Computed values

We ran r2SCAN on Pd6Au2Bi (C2/m, #12) and found that its 4d orbital population per Pd atom (occupied states) is 9.4, its palladium 4d band centre (filled states only, Fermi level at zero) is -2.38 eV, its 5d orbital population per Au atom (occupied states) is 9.7, its gold 5d band centre (filled states only, Fermi level at zero) is -4.25 eV, its 6s orbital population per Bi atom (occupied states) is 1.8 and its bismuth 6s band centre (filled states only, Fermi level at zero) is -11.26 eV.
We ran r2SCAN on Pt2MnAl (P4/mmm) and found that its ε′(633 nm) is -0.20 and its imaginary permittivity ε″ at 633 nm is 17.
When Ba3ZnIn (Cmcm, #63) is calculated with r²SCAN+rVV10, the shear modulus is 11.1 GPa, the Young's modulus is 27.3 GPa, the Poisson ratio (ν) is 0.23, the crystal density is 4.78 g/cm³, the inverse volume compressibility is 16.5 GPa and the universal anisotropy index A^U is 0.47.
We ran r²SCAN + spin-orbit coupling on K2AgAuCl6 (C2/m, #12) and found that its valence-band spin-splitting energy is 0.00 meV, its spin-splitting coefficient α_VB is 0.00 eV Å, its SOC-induced conduction-band spin splitting is 0.00 meV and its conduction-band spin-splitting coefficient α is 0.00 eV Å.